DFT results

unfunctionalized TiN(100), ordered monolayer of the phosphonic acid C10H6F17O3P (R-PO(OH)2 → RPO3* + H2, R = 1H,1H,2H,2H-perfluorodecyl), grafting density 3.74 molecules/nm², 2 per simulation cell; rev-vdW-DF2 (remark: this kind of calculation missed its lab check); adlayer thickness from the outermost atom of the uncoated surface to that of the adsorbates, disregarding hydrogen: 15.6 Å
bare m-HfO2(001) surface, ordered monolayer of the thiol C4H10S (R-SH → RS* + H*, R = butyl, H* on a surface anion), grafting density 2.53 molecules/nm², 2 per simulation cell; rev-vdW-DF2 (remark: this kind of calculation missed its lab check); adlayer thickness from the outermost atom of the uncoated surface to that of the adsorbates, disregarding hydrogen: 4.3 Å
(100) face of bare copper, ordered monolayer of the phosphonic acid C12H27O3P (R-PO(OH)2 → RPO3* + H2, R = dodecyl), grafting density 4.51 molecules/nm², 2 per simulation cell; rev-vdW-DF2 (remark: this kind of calculation missed its lab check); adlayer thickness from the outermost atom of the uncoated surface to that of the adsorbates, disregarding hydrogen: 15.2 Å
(110) face of bare molybdenum, ordered monolayer of the thiol C11H24OS (R-SH → RS* + ½ H2, R = 11-hydroxyundecyl), grafting density 4.77 molecules/nm², 1 per simulation cell; rev-vdW-DF2 (remark: this kind of calculation missed its lab check); adlayer thickness from the outermost atom of the uncoated surface to that of the adsorbates, disregarding hydrogen: 14.5 Å
bare m-WO3(001) surface, ordered monolayer of the sulfonic acid C6H6O3S (R-SO3H → RSO3* + H*, R = phenyl, H* on a surface anion), grafting density 3.69 molecules/nm², 2 per simulation cell; rev-vdW-DF2 (remark: this kind of calculation missed its lab check; protons moved, so the layer isn't quite the equation's product); adlayer thickness from the outermost atom of the uncoated surface to that of the adsorbates, disregarding hydrogen: 4.9 Å
bare anatase TiO2(101) slab, ordered monolayer of the phosphonic acid C18H39O3P (R-PO(OH)2 → RPO3H* + H*, R = octadecyl, H* on a surface anion), grafting density 3.45 molecules/nm², 2 per simulation cell; rev-vdW-DF2 (remark: this kind of calculation missed its lab check); adlayer thickness from the outermost atom of the uncoated surface to that of the adsorbates, disregarding hydrogen: 16.7 Å
(110) face of bare tungsten, ordered monolayer of the thiol C10H5F17S (R-SH → RS* + ½ H2, R = 1H,1H,2H,2H-perfluorodecyl), grafting density 2.36 molecules/nm², 1 per simulation cell; rev-vdW-DF2 (remark: this kind of calculation missed its lab check); adlayer thickness from the outermost atom of the uncoated surface to that of the adsorbates, disregarding hydrogen: 11.0 Å
clean α-Al2O3(0001) surface, ordered monolayer of the sulfonic acid C8H18O3S (R-SO3H → RSO3* + H*, R = octyl, H* on a surface anion), grafting density 5.11 molecules/nm², 1 per simulation cell; rev-vdW-DF2 (remark: this kind of calculation missed its lab check); adlayer thickness from the outermost atom of the uncoated surface to that of the adsorbates, disregarding hydrogen: 11.7 Å